Simulation summary

| Formula | Space group | Case | Functional | Remark | Result |
|---|---|---|---|---|---|
| In₂Ga₂AsSb₃ | P1 | substitutional Cd on the Ga site (Cd_Ga) (next to 4 Sb), 1 in 8 | LDA | doubtful: it includes the strain energy of another functional's geometry | energy of substitution 0.63 eV |
| rock salt SnTe (001) surface | Fm3̄m | 15.7 Å film | LDA | doubtful: it includes the strain energy of another functional's geometry | surface energy per unit area 0.30 J m⁻² |
| Hf2Zr2Te4Se3S | - | sheet | PBE | - | enthalpy of mixing from the two-dimensional end members Hf₂Zr₂Se₃S₅ and Hf₂Zr₂Te₅Se₃ of the same structure type 3.565 meV atom⁻¹ |
| Zn₂GaAl₃O₈ | P1 | neutral missing Zn atom (V_Zn) (site 1 of 2), 28-atom cell | PBE0 | - | computed maximum bandgap in the neighbourhood of the Fermi energy 2.876 eV; computed energy gap between occupied and unoccupied states 1.324 eV; M_tot per cell 2 Bohr magnetons; maximum local spin moment 0.545 Bohr magnetons |